DFT results

DFT (PBEsol) gives B$_{2}$Al$_{2}$P$_{3}$As (#38) a longitudinal speed of sound in a polycrystal of 8.108 km/s, a transverse speed of sound in a polycrystal of 4.765 km/s and an elastic Debye temperature of 620.6 K.

PET-OMat-S (machine-learned potential) predicts that intermetallic NiCd$_{3}$ (#221) has a longitudinal speed of sound in a polycrystal of 3.518 km/s, a transverse speed of sound in a polycrystal of 1.305 km/s and an elastic Debye temperature of 167.7 K.